Simulation summary

Q: What does GFN1-xTB (tight binding) give for GeC (R-3m) (ε_[0001] = -1.2%, uniaxial)?
A: The calculated E_gap is 1.50 eV.